Computed values

We ran PET-OMat-S (machine-learned potential) on Ge substituting for B (site 2 of 2) in Ca4LuB3O10 (Cm) (1 in 6) and found that its substitution energy is 4.77 eV.
We ran HSE on substitutional arsenic on the scandium site in rock salt scandium monosulfide (Fm3̄m) (substituted fraction x = 1/16) and found that its substitution energy is 6.62 eV.